Simulation summary

According to DD-PBE0 on HSE06 geometries, the (S_O–v_Hf) defect complex in m-hafnium oxide (charge -1, spin 1/2, on the O site with 3 Hf at a mean 2.08 Å, about C1 symmetry, nucleus: Hf with 6 O at 1.96 to 2.24 Å and 1 S at 2.77 Å, 2.77 Å from the atom with the most spin) (remark: this charge is never the stable one) has a net spin within the atom's Voronoi cell of 0.000 electrons.
According to RPBE//rev-vdW-DF2, W(CH₃)₆(ads) → W(CH₂)(CH₃)₅(ads) + H(ads) on tetragonal WSi₂(112) (Si termination, Si precoverage 14.5 nm⁻²) (1.24 nm² cell) (remark: an adsorbed state may be short-lived; the search may have missed a lower arrangement of the layer; a lower path, on which other bonds change too, may exist; the barrier may be too low, as DFT didn't follow the whole path; the reactant is unbound in this method, so this means little) has an energy barrier for the surface reaction from the adsorbed initial state of 1.43 eV.
At the DFT (PBEsol) level, Sn at the Rh(111)/TiN(111) coincidence interface with N-terminated TiN (one solute atom per 1.00 nm², matched at 16:13 surface cells, rotated by 13.9°, TiN strained by -0.4% and -0.4%) (remark: not checked against measurements; an idealized interface, with no sites tried inside the TiN) shows a segregation energy at the preferred site with respect to the substitutional position in bulk Rh (negative = exothermic) of -0.21 eV.
At the HSE06 hybrid DFT level, Sr on La's site next to interstitial H in rhombohedral LaAlO3 (R-3c) (in its lowest form at each charge) (remark: the pair may not be bound; not checked against measurements) shows a (0/2−) level relative to the valence band maximum of 4.49 eV.
At the HSE06 hybrid DFT level, Sc on Hf's site next to Ti on Hf's site in HfZrO4 (Pc) (polar orthorhombic phase, Hf and Zr in alternate (001) planes, charge 0, spin 1/2, about C1 symmetry, nucleus: Zr with 7 O at 2.02 to 2.29 Å, 2.28 Å from the atom with the most spin) (remark: hardly checked against measurements for such a metal; a lower, rearranged state exists; the isotropic part is numerically unsure by about 3 MHz; the isotropic part lacks core polarization) shows a ⁹¹Zr isotropic hyperfine coupling constant of 7.49 MHz.
According to r2SCAN+rVV10, monoclinic (P21/c) ZrO2 with C on 1.56% of the anion sites and compensating vacancies on 1.56% of the O sites (stress-free, Zr32CO62 cell) (remark: not checked against measurements) has a relative energy (polar Pca2_1 phase = 0) of -43.6 meV per formula unit.
At the r2SCAN meta-GGA level, InGaZnO₄ (R3m) doped with germanium to 4.9×10²⁰ atoms/cm³ (4% of the zinc sites) (crystal with Ga and Zn in separate layers, periodic array of neutral dopants, at the undoped r2SCAN lattice, no spin-orbit coupling) (remark: not checked against measurements) shows a band velocity renormalization v/v_undoped at the Fermi surface (corrected for Brillouin-zone folding) of 1.04, a spectral weight retained by the unfolded band at E_F of 96 %, a Ge character of the band at the Fermi surface of 0.8 % and a site-projected band weight at the Fermi surface (replaced atom, before doping) of 0.3 %.
At the ωB97M-V/SMD//B3LYP-D4 level, F⁻ attack on an In(OH)₂(H₂O)-OIn(OH)₂(H₂O) cluster representing In₂O₃ with In–O bond rupture in aqueous medium (3 further explicit waters, etchant at 1 mol/L, a path on which the metal first binds the new group) (remark: this method missed its lab check; the metal has fewer neighbors than in many solids, so may react far more easily than its film; the metal may hold too few waters; ωB97M-V's barriers on metals are below measured ones; forms with a further bridge, which can be much lower, were left out) shows a ΔG‡ component at 25 °C from the electronic energy in vacuum of 11.5 kJ/mol, a solvation part of ΔG_act (continuum model, T = 25 °C) of 25.3 kJ/mol, a ZPE part of the Gibbs barrier (25 °C) of -0.6 kJ/mol, a thermal enthalpy correction to ΔG‡ (excluding ZPE) at 25 °C of -2.6 kJ/mol and an entropic barrier −TΔS‡ at 25 °C of 4.7 kJ/mol.
At the r2SCAN meta-GGA level, Ta diffusion via vacancies in ScAl intermetallic (Pm-3m) (on Sc's site, paired with a vacancy of Sc) (remark: this method missed its lab check) shows an E_a for diffusion at constant c_v of 1.68 eV.
At the PBE0-D3(BJ) on r2SCAN+rVV10 geometries level, the reaction Se-Se + H2 → Se-H + H-Se of one molecule with one Se-Se bond in As₂Se₃ with an amorphous structure (at one 2.37 Å bond picked for a low product, with the attacked Se bonded to 1 Se and 1 As, and the leaving Se to 1 Se and 1 As at an angle of 97° to the bond) (remark: a learned potential made the glass) shows a calculated E_LUMO − E_HOMO at Γ for the starting cell without the molecule of 2.58 eV, a calculated E_g (supercell, Γ, pre-reaction complex) of 2.55 eV, a calculated supercell bandgap at the Γ point in the transition state of 2.29 eV and a calculated zone-center band gap of the reacted supercell of 2.52 eV.
According to ωB97X-D3(BJ), the product complex of the gas-phase silylation Ni(Me-amd)2 + Si2H6 → Ni(Me-amd)(SiH3) + SiH3N(C(CH3)(NCH3))(CH3) (singlet; Me-amd: N,N'-dimethylacetamidinate) has a ΔS(298 K, 1 bar) relative to separated reactants of -179.1 J/(mol K), a length of the additional Ni-Si bond between the two reactants of 2.69 angstrom, a bond order (Mayer) of the additional Ni···Si bonding interaction between the reactants of 0.21 and a sum of Hirshfeld charges on the atoms of the first reactant of 0.07 e.
At the DFT (PBEsol) level, tetragonal (P42/nmc) ZrO2 with Ca on 6.25% of the cation sites and Mo on 6.25% of the cation sites (stress-free, one quasi-random Zr28Ca2Mo2O64 cell) (remark: not checked against measurements; the tetragonal cell is distorted, and is tetragonal only on average) shows an ε_∞ (mean) of 5.59.
According to HSE06 hybrid DFT, a pair made of B replacing C and vanadium replacing Si in 4H-silicon carbide (4H polytype, charge -1, spin 1/2, on the quasi-cubic site of C and the quasi-cubic site of Si, about Cs symmetry, nucleus: Si with 4 C at 1.86 to 1.90 Å, 3.0 Å from the atom with the most spin, mean of 2 alike) (remark: a mean over unlike nuclei or directions; sensitive to the k-mesh) has a net spin within the atom's Voronoi cell of 0.007 electrons, a local s-channel spin population (PAW-sphere projection) of 0.003 electrons and a PAW-sphere p spin population of the atom of 0.003 electrons.
According to ωB97M-V/SMD//B3LYP-D4, Zr–O bond cleavage by HCl in the zirconium silicate cluster model ZrF₃-OSi(OH)₃ in aqueous solution (3 further explicit waters, etchant at 1 mol/L, its parts already together, a path on which the metal first binds the new group) (remark: this method missed its lab check; includes the metal's uptake of water; the metal may hold too few waters; forms with a further bridge, which can be much lower, were left out) has a reactant complex (RC) electronic energy relative to infinitely separated reactants of -131.9 kJ/mol, an electronic energy of the first transition state (Zr-Cl bond formation) relative to the separated reactants of -101.7 kJ/mol, a ΔE_elec of Int1 (incoming non-aqua ligand coordinated to the metal, bond not yet cleaved) relative to infinitely separated reactants of -127.8 kJ/mol, an electronic energy of the second saddle point (H transfer) relative to the separated-reactant asymptote of -118.0 kJ/mol, an electronic energy ΔE of intermediate 2 measured from the isolated reactants, with the bond retained and a new non-aqua ligand on the metal of -125.7 kJ/mol and a TS3 electronic energy (Zr-O bond breaks, vs. free reactants) of -125.2 kJ/mol.
At the r2SCAN+rVV10 on r2SCAN geometries level, Ru_i in a-SiCN:H ([H] = 21 at.%) (charge 0, mean over cells' lowest sites) (remark: not checked against measurements; the glass is a bond-switching model; charge or spin leaves the guest in some cells; an electronic state is unsure; the guest binds to a flaw of the glass in some cells; the glass settled further in some cells) shows an E_sol (ref. bulk Ru) of 0.10 eV.
At the rev-vdW-DF2 level, a bilayer of α-In2Se3-type In2S3 (fourfold side down) on α-In2Se3-type In2S3 (fourfold side up) sliding from AcBbA BcCaB to AcBbA CaAbC stacking (at -2% biaxial strain, sites lettered from the bottom, anions in capitals) (remark: not checked against measurements; a layer's own planes slip at some shifts, so it may keep its form only by symmetry; this method probably binds layers somewhat too strongly; a change to the β form may be easier than sliding) shows an E_barrier for interlayer sliding of 17.22 meV per unit cell and an area-normalised energy barrier to interlayer sliding of 1.368 meV/Å².